Ba2Au3Ga4Sn intermetallic (No. 115) | r2SCAN | volume-specific absorption cross-section σ_abs/V of a small sphere in H₂O (400–700 nm): 18 μm²/μm³ | volume-specific absorption cross-section σ_abs/V of a small sphere in H₂O (700–1350 nm): 5.4 μm²/μm³
SrNiGe (strontium nickel germanide) (No. 198) | r2SCAN | volume-specific absorption cross-section σ_abs/V of a small sphere in H₂O (400–700 nm): 25 μm²/μm³ | volume-specific absorption cross-section σ_abs/V of a small sphere in H₂O (700–1350 nm): 6.0 μm²/μm³
Zn2Ga3 intermetallic (No. 164) | r2SCAN | volume-specific absorption cross-section σ_abs/V of a small sphere in H₂O (400–700 nm): 5.4 μm²/μm³ | volume-specific absorption cross-section σ_abs/V of a small sphere in H₂O (700–1350 nm): 1.3 μm²/μm³
Y5Zn4In intermetallic (No. 123) | r2SCAN | volume-specific absorption cross-section σ_abs/V of a small sphere in H₂O (400–700 nm): 15 μm²/μm³ | volume-specific absorption cross-section σ_abs/V of a small sphere in H₂O (700–1350 nm): 5.3 μm²/μm³